Calculated properties

Ir thermal ALD on Ir(111) with CpIr(cod) as precursor and CH3CH2OH as co-reactant, doses: 10 Pa for 2 s then 100 Pa for 10 s, with 5 s purges, cod: 1,5-cyclooctadiene
functional: a mean-field microkinetic model on optB88-vdW//rev-vdW-DF2 (worse than guessing on published processes)
remark: this model missed its lab check; the model has no sink for the precursor's carbon, so any that stays limits growth; no growth of Ir, with solid C favoured; that may be false, as this functional puts deposition too far uphill
net Ir growth per cycle (100 °C): 0.00 atoms/nm²
net Ir growth per cycle (200 °C): 0.00 atoms/nm²
net Ir growth per cycle (300 °C): 0.00 atoms/nm²
net Ir growth per cycle (400 °C): 0.00 atoms/nm²

thermal atomic layer deposition of IrSi on the silicon-terminated (011) surface of IrSi (lattice parameters b < a < c) from Ir(Me-amd)(CO)2 followed by Si2H6, doses: 10 Pa for 2 s then 100 Pa for 10 s, with 5 s purges, Me-amd: N,N'-dimethylacetamidinate
functional: a mean-field microkinetic model on optB88-vdW//rev-vdW-DF2 (worse than guessing on published processes)
remark: this model missed its lab check; growth from the precursor alone may be false; the precursor already loosens a ligand as it lands; the model has no sink for the precursor's carbon, so any that stays limits growth; unlimited, CVD-like growth from an endless supply of gas, off the film's composition, with solid C favoured
net Ir growth per cycle (400 °C): 13000 atoms/nm²
net Si growth per cycle (400 °C): 22000 atoms/nm²